DFT results

Task: estimate the TM result for 8H-SiC (+3.6% shear, axes [11-20] and [1-100]).
Answer: theoretical smallest direct gap 2.653 eV
As measured, unstrained SiC (cubic, F-43m) has a smallest direct gap of 6.0 eV (300 K).

Q: What does PET-MAD-S 1.6 (machine-learned potential) give for Mo2ZnO4 (Fd-3m) (uniaxial strain ∥ [110]: -1.5%)?
A: The energy relative to the unstrained cell is 0.095 meV/atom and the uniaxial stress, positive in tension is -0.250 GPa.